DFT results

SrAgSCl in P4/nmm, -1.2% uniaxial strain along [001] by r2SCAN+D3(BJ)-ATM (remark: without LO-TO splitting) => highest zone-center phonon frequency 276 cm⁻¹